Computed values

DFT (PBEsol) run on Mn3Co2Pt2Ni5 in Pm, neutral Mn vacancy (next to 2 Co, 9 Ni and 1 Pt), 24-atom cell finished: density of states within about 0.4 eV of the Fermi level = 1.400 states/eV per atom, spin polarisation near the Fermi level = -0.39 %, net spin moment of the cell = 25.96 μB, largest spin moment on one atom = 2.931 μB
MACE-MPA-0 (machine-learned potential) run on (001) CoNi surface in C2/m, d_slab = 3.8 Å finished: surface energy = 2.2 J/m2